## solution-phase equilibrium [Ga(C$_{3}$H$_{2}$O$_{4}$)(H$_{2}$O)$_{4}$]⁺ ⇄ [Ga(C$_{3}$H$_{2}$O$_{4}$)(OH)(H$_{2}$O)$_{3}$] + H⁺ (solvent: water), ligand, in any protonation state: malonate
LC-ωPBE-D3(BJ)/SMD//B3LYP-D4 with no outer waters and a literature proton hydration energy results
remark: the same calculation in ωB97M-V/SMD missed its lab check; the method's mean absolute error on like measurements is 4.1 log units
pKa at 25 °C: 2.0

## gaseous BaO⁺, doublet, cation of: barium monoxide
ωB97X-D3(BJ) results
Ba-O distance: 2.061 Å

## c-Si, $\mathrm{W_{i}}$ defect, charge +1, spin 1/2, about C3v symmetry, nucleus: Si with 4 Si at 2.35 to 2.36 Å, 4.53 Å from the atom with the most spin, mean of 3 alike
PBEsol on HSE06 geometries results
remark: sensitive to the k-mesh
net spin on the atom (in its Voronoi cell): 0.004 electrons

## In-Ga-Zn oxide (amorphous, 1:3:6 metal atomic ratio), Zn atom (bonded to 4 O; 3.54 Å from the defect) at an O vacancy holding two H (charge 0; as two H on metals; the missing O was bonded to 1 In, 1 Ga and 1 Zn; nearest metals Ga at 2.2 Å, Zn at 2.2 Å, In at 2.3 Å, Zn at 3.3 Å and Zn at 3.5 Å)
r2SCAN results
remark: not checked against measurements; a learned potential made the glass; with the core hole its sign may differ
initial-state Zn 1s binding-energy shift (relative to its element's mean in the defect-free film): -0.08 eV
initial-state Zn 1s binding-energy shift (relative to the same atom without the defect): -0.01 eV

## α-cristobalite SiO2(101) with 4.9 Si-H per nm², etch step (*O)3SiH + HF(g) + H2O(g) → (*O)3SiF + H2(g) + H2O(g) (HF replacing H, with H2O as the proton's relay), 1.63 nm² cell
HSE06-D3(BJ)//r²SCAN+rVV10 results
remark: r2SCAN+rVV10 missed its lab check on barriers
activation barrier (from the adsorbed state): 1.33 eV
transition-state energy (relative to the separated reactants): 0.57 eV
reverse barrier (from the adsorbed products): 2.14 eV

## gas-phase reaction RhH(CO)4 → Rh(CO)4 + H
a collision-limit estimate on CCSD(T)//PBE0-D3(BJ) with Lindemann falloff results
remark: not checked against measurements
log10 of an upper bound on the rate constant in s⁻¹ (300 °C, in 100 Pa of N2): -10.4

## polar Pca2₁ phase of Hf$_{0.5}$Zr$_{0.5}$O$_{2}$ with 12.5 cat.% Lu and 12.5 cat.% Ta, stress-free, one quasi-random Hf12Zr12Lu4Ta4O64 cell, lowest unconstrained path found for polarization reversal in 32 formula units
PBEsol results
remark: not checked against measurements
switching barrier: 41.4 meV per formula unit

## a free-standing (010) film of 6 cation layers cut from monoclinic (P21/c) HfO2, with 1 × (O replaced by 2 Cl) on each face per 26 Å² cell
LDA on r²SCAN+rVV10 geometries results
remark: not checked against measurements
surface energy (mean of both faces, relative to the crystal and free HCl and H2O at 0 K): 1.26 J/m²
energy relative to the bulk monoclinic (P21/c) phase and free HCl and H2O at 0 K: 344.9 meV per cation
energy change from the bare film (per O replaced by 2 Cl, taking up HCl and giving off H2O, negative if favorable): -0.781 eV
magnitude of the difference between its faces' vacuum levels: 0.01 eV

## the reaction SiBr2I* → SiBr2* + I* on Si-terminated hexagonal MoSi2(10-11)
harmonic transition-state theory on rev-vdW-DF2 results
remark: this method missed its lab check on barriers; the surface itself rearranges
log10 of the forward rate constant in s⁻¹ (200 °C): 11.9
log10 of the forward rate constant in s⁻¹ (300 °C): 12.1
log10 of the forward rate constant in s⁻¹ (400 °C): 12.2
log10 of the backward rate constant in s⁻¹ (300 °C, per site at unit coverages): 4.7

## gaseous RuS2⁺, doublet, rearranged, cation of: ruthenium disulfide
ωB97X-D3(BJ) results
harmonic wavenumber (mode 1 of 3 in ascending order): 291 cm-1
harmonic wavenumber (mode 2 of 3 in ascending order): 356 cm-1
harmonic wavenumber (mode 3 of 3 in ascending order): 715 cm-1

## (0001)-oriented α-Al$_{2}$O$_{3}$ with its surface hydroxylated to 15.3 bridging OH per nm², N atom (in C8H24N4Ta; bonded to 2 C and Ta; accepting an H bond from O; one of 4 alike) of the adsorbed product of the step O-H* + Ta(NMe2)5 → O-Ta(NMe2)4* + HNMe2, coverage 0.73 per nm²
HSE06 ΔSCF on r²SCAN+rVV10 geometries results
remark: its lab check passed, but had no case like this; the product may have lower forms
core-level N 1s binding energy (from the vacuum level of the adsorbate-free surface, calibrated to one measured line): 401.79 eV

## RuCpEt(CO)2 adsorbed on bare monoclinic WO3(001), coverage 0.92 per nm², intact
r²SCAN+rVV10 results
deformation energy of the surface: 0.14 eV
deformation energy of the adsorbate: 0.06 eV
interaction energy of the deformed adsorbate and surface: -1.30 eV
nonlocal dispersion term of the adsorption energy: -0.56 eV

## orthorhombic CaRhIn (space group Pnma, No. 62), r2SCAN structure, axes b < a < c
HSE06 + Boltzmann transport with a constant relaxation time results
remark: the same calculation in r2SCAN missed its lab check on Hall coefficients for a constant mean free path; a component's sign depends on the scattering that is assumed
ordinary weak-field Hall coefficient at 295 K (negative if electron-like) (field along a): -0.195 ×10⁻¹⁰ m³/C
ordinary weak-field Hall coefficient at 295 K (negative if electron-like) (field along b): -4.00 ×10⁻¹⁰ m³/C
ordinary weak-field Hall coefficient at 295 K (negative if electron-like) (field along c): 0.037 ×10⁻¹⁰ m³/C
ordinary weak-field Hall coefficient at 295 K (negative if electron-like) (averaged over directions): -1.39 ×10⁻¹⁰ m³/C

## Rh grown pseudomorphically on Ag(110)
PBEsol results
remark: the same calculation in r2SCAN+rVV10 missed its lab check on wetting
energy per atom to add monolayer 1 from the unstrained bulk metal (negative if it wets): 1.61 eV
energy per atom to add monolayer 2 from the unstrained bulk metal: 0.04 eV
energy per atom to add monolayer 3 from the unstrained bulk metal: 0.41 eV
change in surface energy from the first monolayer, against the bulk metal: 2.22 J/m²
binding energy per atom of the first monolayer against free atoms (positive if bound): 5.06 eV
energy per atom to bury the first monolayer under the substrate's top layer: -0.59 eV

## clean InP(110), surface In atom (bonded to 2 P, and to 2 O of the adsorbate; 0.2 Å below the adsorbate-free surface's top heavy atom) beside reacted O3 (split into 3 × O (on In and P)), coverage 0.68 per nm²
HSE06 ΔSCF on r²SCAN+rVV10 geometries results
remark: its lab check passed, but had no case like this; its calibration, in a metal, may not carry over; other products may be lower
core-level In 3d5/2 binding energy (from the vacuum level of the adsorbate-free surface, calibrated to one measured line): 449.58 eV

## In-Ga-Zn oxide (amorphous, 4:1:1 metal atomic ratio), O atom (neighbours Zn at 2.00 Å (which has 4 O), In at 2.12 Å (4 O), In at 2.16 Å (5 O), In at 2.32 Å (5 O); 3.01 Å from the defect) at an O vacancy (charge +1; the missing O was bonded to 3 In and 1 Zn; nearest metals In at 2.2 Å, In at 2.3 Å, Zn at 2.6 Å, In at 2.6 Å and Ga at 3.3 Å)
HSE06 on r²SCAN geometries results
remark: not checked against measurements; a learned potential made the glass; it may ionize in a larger cell; this form is never the stable one in HSE06
isotropic ¹⁷O hyperfine coupling: -125 MHz
principal ¹⁷O hyperfine value (smallest in size): -114 MHz
principal ¹⁷O hyperfine value (middle in size): -115 MHz
principal ¹⁷O hyperfine value (largest in size): -147 MHz